{"formula": "olivine Mg₂GeO₄", "case": "sodium-on-magnesium substitution", "xc": "r2SCAN, against HSE06's band edges", "defect's acceptor level, above the valence-band top [eV]": 1.65, "defect's deepest level, from the nearer band edge [eV]": 1.65}
{"formula": "HgZn₃Te₄", "sg": "Pmn2₁", "case": "phosphorus-on-tellurium substitution", "xc": "a hydrogen-like model (on r2SCAN+rVV10's band mass)", "remark": "a hydrogen-like estimate", "defect's acceptor level, above the valence-band top [eV]": 0.05, "defect's deepest level, from the nearer band edge [eV]": 0.05}
{"formula": "Cu2MgSiS4", "sg": "Pmn21", "case": "interstitial O", "xc": "r2SCAN, against HSE06's band edges", "defect's acceptor level, above the valence-band top [eV]": 1.18, "defect's deepest level, from the nearer band edge [eV]": 1.39}
{"formula": "Zn₂WO₄", "sg": "C2/c", "case": "copper-on-zinc substitution", "xc": "r2SCAN, against HSE06's band edges", "defect's acceptor level, above the valence-band top [eV]": 0.26, "defect's deepest level, from the nearer band edge [eV]": 0.26, "peak of the defect's emission [eV]": 1.33, "defect's classical barrier to capture [eV]": 1.55}
{"formula": "CdZn₄Te₅", "sg": "P3m1", "case": "copper-on-zinc substitution", "xc": "r2SCAN+rVV10, against HSE06's band edges", "defect's acceptor level, above the valence-band top [eV]": 0.44, "defect's deepest level, from the nearer band edge [eV]": 0.44}
{"formula": "CaO₃", "sg": "Aea2", "case": "lithium-on-calcium substitution", "xc": "r2SCAN, against HSE06's band edges", "defect's acceptor level, above the valence-band top [eV]": 1.55, "defect's deepest level, from the nearer band edge [eV]": 1.55}
{"formula": "Cu2GeO3", "sg": "Cc", "case": "Lu on Ge's site", "xc": "r2SCAN, against HSE06's band edges", "defect's acceptor level, above the valence-band top [eV]": 0.60, "defect's deepest level, from the nearer band edge [eV]": 0.60, "peak of the defect's emission [eV]": 0.74, "defect's classical barrier to capture [eV]": 0.68}
{"formula": "CaMo₂O₇", "sg": "P2₁", "case": "niobium-on-molybdenum substitution", "xc": "r2SCAN, against HSE06's band edges", "defect's acceptor level, above the valence-band top [eV]": 2.55, "defect's deepest level, from the nearer band edge [eV]": 2.55}